DFT results

r²SCAN+U+rVV10 gives tetragonal Rb$_4$FeSbCl$_{12}$ [P4/mmm] an E$_f$ of -1.60 eV atom⁻¹.
r2SCAN predicts that rhombohedral Ca$_3$MgRh$_6$B$_2$ [R$\bar{3}$m] has an E$_f$ of -0.55 eV atom⁻¹.